DFT results

| formula | space group | system | method | result |
|---|---|---|---|---|
| HfRhIrAl | I-4m2 | - | r²SCAN | states at the Fermi level per eV per atom of its element (Hf 5d) 0.20; states at the Fermi level per eV per atom of its element (Rh 4d) 0.23; states at the Fermi level per eV per atom of its element (Ir 5d) 0.17; states at the Fermi level per eV per atom of its element (Al 3p) 0.14 |
| rhodium(III) iodide | C2/m | - | r²SCAN+rVV10 | field gradient Vzz (Rh) 1.37 ×10²¹ V/m²; field gradient's asymmetry (Rh) 0.04 |
| KCaAsI6 | P312 | - | r²SCAN+rVV10 | electron mass (in the ab plane) 1.8 m_e; electron mass (along c) 0.88 m_e |
| Ca3Mg2Zn | Cmcm | - | r²SCAN | mean Bader basin volume (Ca) 21.6 Å³; mean Bader basin volume (Mg) 29.6 Å³; mean Bader basin volume (Zn) 53.4 Å³ |
| Y3InTe | P2_1/m | - | r²SCAN+rVV10 | field gradient Vzz (In) -12.7 ×10²¹ V/m²; field gradient's asymmetry (In) 0.88; quadrupole coupling size (In) 237 MHz; highest NQR line (In) 36.9 MHz; field gradient Vzz (Te) 6.81 ×10²¹ V/m²; field gradient's asymmetry (Te) 0.61 |
| MgZn | Pm-3m | - | r²SCAN | electrons per atom (filled shells, Zn 3d) 10; band centre from the Fermi level (filled shells, Zn 3d) -7.73 eV |
| Y3RuPt2In2Sn | Amm2 | Mössbauer signal from 119Sn nuclei | r²SCAN | isomer shift against CaSnO3 or SnO2 (Sn) 1.69 mm/s; quadrupole splitting (Sn) 0.18 mm/s; field gradient Vzz (Sn) -2.04 ×10²¹ V/m²; field gradient's asymmetry (Sn) 0.69 |
| Na2O2·8H2O | C2/c | - | r²SCAN+rVV10 | field gradient Vzz (Na) 0.54 ×10²¹ V/m²; field gradient's asymmetry (Na) 0.48; quadrupole coupling size (Na) 1.35 MHz; highest NQR line (Na) 0.701 MHz |
| EuPdPt | Imma | - | r²SCAN | volume 19.4 Å³/atom |
| Ba2NpTiO6 | Fm-3m | - | r²SCAN+U | mean Bader charge (Ba) 1.58 e; mean Bader charge (Np) 2.44 e; mean Bader charge (Ti) 2.39 e; mean Bader charge (O) -1.33 e |
| Zr3CoBi | P2_1/m | - | r²SCAN | shear modulus 43.8 GPa; Young's modulus 115 GPa; Poisson ratio 0.31; density 8.47 g/cm³; hydrostatic bulk modulus 102 GPa; universal anisotropy index 0.55 |
| Cs2LiAlH6 | P-3m1 | - | r²SCAN | highest NQR line (H) 0.028 MHz |